Calculated properties

With PBE, we obtain for the (110) surface of CuSn4 (Ccce) (11.3 Å film) an electronic density of states near the Fermi level (within about 0.2 eV) of 0.465 states/eV per atom.
Calculations on the (1 1 0) surface of MoNiSi (F-43m) (9.9 Å thick layer) with r2SCAN yield an electronic density of states near the Fermi level (within about 0.2 eV) of 0.764 states/eV per atom, an electron spin polarization in an energy window around E_F of 65.33 % and a largest local spin magnetic moment μ_spin of 1.304 μB.